First-principles data

Task: estimate the r2SCAN molecular dynamics result for the recoil ejection of Si(OH)2 from the surface of trimethylsilylated amorphous SiO2 (2.1 OSiMe3 and 2.1 OH per nm²) (kick along the outward normal to the group Si(OH)2 as a whole, which has 2 Si-O bonds to the surface and whose Si lies 4.83 Å below the highest atom, 1.45 nm² cell at 0 K, one trajectory after a recoil of 17.43 eV, the departing fragment being the kicked atoms with any ligands that hung on them, less any that have broken away) (remark: may be off, as the trajectory didn't conserve energy well; a learned potential made the glass).
Answer: retarding force on the leaving fragment at 340.7 fs -0.86 eV/Å, retarding force on the leaving fragment at 395.72 fs 0.81 eV/Å, retarding force on the leaving fragment at 454.26 fs -0.85 eV/Å and retarding force on the leaving fragment at 501.87 fs 0.49 eV/Å

Task: estimate the r2SCAN molecular dynamics result for the recoil ejection of ZnCl from the surface of rearranged form of amorphous InGaZnO4 with OH, then modified (added HCl: 5.2 per nm²) (kick along the outward normal to the group ZnCl as a whole, which has 1 Zn-O and 2 Zn-Cl bonds to the surface and whose Zn lies 1.47 Å below the highest atom, 1.16 nm² cell at 0 K, one trajectory after a recoil of 4.243 eV, the departing fragment being the kicked atoms with any ligands that hung on them, less any that have broken away) (remark: a learned potential made the glass).
Answer: retarding force on the leaving fragment at 19.3 fs 2.07 eV/Å, retarding force on the leaving fragment at 40.3 fs 2.38 eV/Å, retarding force on the leaving fragment at 65.8 fs 2.13 eV/Å, retarding force on the leaving fragment at 106.3 fs -0.10 eV/Å, retarding force on the leaving fragment at 154.3 fs 1.01 eV/Å and retarding force on the leaving fragment at 223.3 fs 0.10 eV/Å

Task: estimate the r2SCAN molecular dynamics result for the recoil ejection of Hf from the surface of rearranged form of bare monoclinic HfO2(001), then modified (added HCl: 0.9 per nm²) (kick along the outward normal to the Hf atom, which has 5 Hf-O and 1 Hf-Cl bonds to the surface and lies 1.97 Å below the highest atom, 1.06 nm² cell at 0 K, one trajectory after a recoil of 17.58 eV, the departing fragment being the kicked atoms with any ligands that hung on them, less any that have broken away) (remark: may be off, as the trajectory didn't conserve energy well).
Answer: retarding force on the leaving fragment at 112.3 fs 5.14 eV/Å, retarding force on the leaving fragment at 145.3 fs 1.70 eV/Å, retarding force on the leaving fragment at 182.8 fs 1.28 eV/Å and retarding force on the leaving fragment at 224.8 fs 0.21 eV/Å

Q: What does r2SCAN molecular dynamics give for the recoil ejection of SiBr from the surface of dimerized Si(100) (2×1) carrying 0.8 Br atoms/nm² on former H sites of an adlayer of one H per dimer atom (kick along the outward normal to the group SiBr as a whole, which has 3 Si-Si bonds to the surface and whose Si lies 2.08 Å below the highest atom, 1.18 nm² cell at 0 K, one trajectory after a recoil of 19.06 eV, the departing fragment being the kicked atoms with any ligands that hung on them, less any that have broken away)?
A: The retarding force on the leaving fragment at 9.02 fs is 3.37 eV/Å, the retarding force on the leaving fragment at 18.4 fs is 4.54 eV/Å, the retarding force on the leaving fragment at 28.01 fs is 3.86 eV/Å, the retarding force on the leaving fragment at 37.96 fs is 2.59 eV/Å, the retarding force on the leaving fragment at 50 fs is 1.72 eV/Å and the retarding force on the leaving fragment at 60.77 fs is 1.80 eV/Å.

Q: What does r2SCAN molecular dynamics give for the recoil ejection of MoO from the surface of 1L MoS2 with 2.9 O_S substitutions per nm² (kick along the outward normal to the group MoO as a whole with ligands that it shared with its neighbours, which has 4 Mo-S, 1 Mo-O and 2 O-Mo bonds to the surface and whose Mo lies 1.66 Å below the highest atom, 1.40 nm² cell at 0 K, one trajectory after a recoil of 19.29 eV, the departing fragment being the kicked atoms with any ligands that hung on them, less any that have broken away)?
A: The retarding force on the leaving fragment at 95.3 fs is 5.34 eV/Å, the retarding force on the leaving fragment at 118.99 fs is 0.42 eV/Å, the retarding force on the leaving fragment at 144.76 fs is 2.68 eV/Å, the retarding force on the leaving fragment at 183.36 fs is -0.85 eV/Å and the retarding force on the leaving fragment at 220.67 fs is 0.61 eV/Å.

Task: estimate the r2SCAN molecular dynamics result for the recoil ejection of AlF from the surface of (0001)-oriented fluorinated α-Al2O3 with 5.1 terminal F per nm² and 5.1 bridging F per nm² (kick along the outward normal to the group AlF as a whole with ligands that it shared with its neighbours, which has 5 Al-O and 2 F-Al bonds to the surface and whose Al lies 3.24 Å below the highest atom, 1.37 nm² cell at 0 K, one trajectory after a recoil of 33.07 eV, the departing fragment being the kicked atoms with any ligands that hung on them, less any that have broken away).
Answer: retarding force on the leaving fragment at 4.61 fs 7.59 eV/Å, retarding force on the leaving fragment at 9.43 fs 6.83 eV/Å, retarding force on the leaving fragment at 13.72 fs 7.34 eV/Å, retarding force on the leaving fragment at 19.09 fs 5.52 eV/Å, retarding force on the leaving fragment at 24.79 fs 4.50 eV/Å and retarding force on the leaving fragment at 31.21 fs 5.15 eV/Å